We ran r2SCAN ΔSCF on r2SCAN+rVV10 geometries on a C atom (in C12H10Co2O6; bonded to O and Co; one of 5 alike) of reacted dicobalt hexacarbonyl tert-butylacetylene (rearranged) on bare (-111) surface of monoclinic ZrO<sub>2</sub> (coverage 0.75 per nm²) (remark: not checked against measurements; other products may be lower; less sure, as electrons probably drifted into a level that the hole pulls down) and found that its core-level C 1s binding-energy shift (relative to C bonded to O and Co in gaseous CCTBA, a mean over 6 such atoms) is -0.29 eV and its final-state (screening) part of the C 1s shift (relative to C bonded to O and Co in gaseous CCTBA, a mean over 6 such atoms) is -1.02 eV.
When Rh on B's site in TiB2 (P6/mmm) is calculated with optB86b-vdW on r2SCAN geometries (remark: not checked against measurements; may not be converged with the cell's size), the defect formation energy of dissolved Rh, chemical potentials fixed by bulk Rh and bulk B is 5.84 eV.
When an O atom (bonded to 2 Ga and 1 Zn; 3.83 Å from the defect) at interstitial H (charge -1; as a hydroxyl; nearest metals Ga at 2.4 Å, Ga at 2.6 Å, Ga at 2.9 Å, Zn at 3.0 Å and Ga at 3.1 Å) in amorphous ternary oxide containing gallium and zinc in a mole ratio of 2 to 1 is calculated with LAK on r2SCAN geometries (remark: such values missed their lab check; a learned potential made the glass; metals trap two of the electrons), the ¹⁷O quadrupolar coupling constant C_Q is 5.16 MHz.
We ran HSE06 on nickel incorporated on the aluminum sublattice in AlN (charge +1, spin 1, about C3v symmetry, nucleus: Ni with 4 N at 1.89 to 1.93 Å, part of the defect and with the most spin) (remark: not checked against measurements; may be spin-contaminated) and found that its nuclear quadrupole coupling constant e²qQ/h of ⁶¹Ni is 29.7 MHz and its asymmetry parameter of the electric-field-gradient (EFG) tensor is 0.00.